{"formula": "dried amorphous SiO2, with strained, exposed Si and 1.4 free OH per nm²", "case": "reaction O-H* + WF6 → O-WF5* + HF (first ligand exchange), 1.45 nm² cell", "xc": "r2SCAN+rVV10", "remark": "one patch of a glass that a learned potential made", "saddle-point distance R(H···F) of the bond formed in the reaction [angstrom]": 1.06, "saddle-point distance R(W···O) of the bond formed in the reaction [angstrom]": 2.02, "TS bond length of the scissile O-H bond [angstrom]": 1.32, "TS bond length of the scissile W-F bond [angstrom]": 2.21, "transition-state ν_imag (lower bound) [cm⁻¹]": 284}